## Mg2Zn3Al2 in C2/m, (010) surface, 10.2 Å film
DFT-PBEsol results
work function Φ: 4.19 eV

## V11Ir in Immm, (001) surface, 12.5 Å film
r2SCAN+SOC results
work function Φ: 4.83 eV

## Au3AgSn3 in R-3, (0001) surface, 11.5 Å film
DFT (LDA) results
work function Φ: 4.52 eV

## (110)-oriented tetragonal ZrTi2V2N5 surface in No. 139, film thickness 4.2 Å
DFT-PBEsol results
work function Φ: 2.96 eV

## (100)-oriented tetragonal HfGe2BiO8 surface in No. 119, film thickness 3.4 Å
DFT-r2SCAN results
remark: doubtful
work function Φ: 7.26 eV

## (101)-oriented tetragonal ordered NbW0.2Mo0.8 surface in No. 123, film thickness 12.5 Å
r2SCAN+SOC results
work function Φ: 3.61 eV

## (110)-oriented tetragonal Pd3NiCu2 surface in No. 123, film thickness 8.3 Å
DFT-PBEsol results
work function Φ: 5.09 eV

## ZrAgAl, (100) slab, film thickness ~11 Å
DFT-PBEsol results
work function Φ: 3.89 eV